First-principles data

With r2SCAN+rVV10, we obtain for a gain peak (mostly the O-H stretch of hydrogen-bonded OH bonded to Si) in the infrared difference spectrum (after less before, reacting groups only, field normal to the surface, 20 cm-1 line width) of the step O-H* + Ir(EtCp)(cod) → O-Ir(cod)* + EtCpH (cod = 1,5-cyclooctadiene) on Q³ α-cristobalite SiO2(101) surface (4.9 SiOH nm⁻²) (in-plane cell area of 1.6 nm²) (remark: not checked against measurements; the product may have lower forms) an infrared intensity gained (per cell, as that of one line of the same height) of 27 km/mol.